compound	method	remark	reaction energy for separately adsorbed reactants and products [eV]
reaction Ru(EtCp)* → Ru* + (EtCp)* on Ru(0001)	RPBE//rev-vdW-DF2	this method puts whole depositions too far uphill	0.78
the reaction CHCHCHCHCH* → CHCHCCHCH* + H* on Mo(110)	r2SCAN+rVV10//rev-vdW-DF2	not checked against measurements	-0.53